DFT results

Mo at the (10-12)[1-210] symmetric tilt grain boundary in hcp Ru, one solute atom per 0.69 nm² | RPBE (remark: the same calculation in r2SCAN missed its lab check) | lowest segregation energy, referenced to a substitutional site in bulk Ru (negative values favour segregation): -0.23 eV
Ti at the Ru(0001)/O-terminated α-quartz SiO2(0001) coincidence interface, one solute atom per 0.82 nm², with SiO2 strained -0.9% and -0.9% to fit a 13:4 surface-cell match at 13.9° rotation | r²SCAN (remark: not checked against measurements; an idealized interface, with no sites tried inside the SiO2; a lower, rearranged form isn't counted) | lowest segregation energy, referenced to a substitutional site in bulk Ru (negative values favour segregation): -2.54 eV
Co at the Ru(0001)/Ta-terminated WC-type TaN(0001) coincidence interface, one solute atom per 1.01 nm², with TaN strained 2.2% and 2.2% to fit a 16:13 surface-cell match at 13.9° rotation | r²SCAN (remark: not checked against measurements; an idealized interface, with no sites tried inside the TaN) | lowest segregation energy, referenced to a substitutional site in bulk Ru (negative values favour segregation): -0.57 eV
Si dopant at the coincident-lattice interphase boundary between Ru(0001) and body-centred cubic Ta(110), substituting on the most compressed Ru site, one solute atom per 0.76 nm², matched at 6:5 surface cells, rotated by 19.5°, Ta strained by 0.2% and -1.8% | r²SCAN (remark: not checked against measurements; an idealized interface, with no sites tried inside the Ta) | impurity segregation energy with respect to the substitutional position in bulk Ru (negative = attractive): -0.04 eV
Ti at the coincidence interface of Ru(0001) with TiN(001), one solute atom per 1.01 nm², matched at 16:11 surface cells, rotated by 4.3°, TiN strained by 3.1% and -0.2% | RPBE (remark: not checked against measurements; an idealized interface, with no sites tried inside the TiN) | lowest segregation energy, referenced to a substitutional site in bulk Ru (negative values favour segregation): -0.72 eV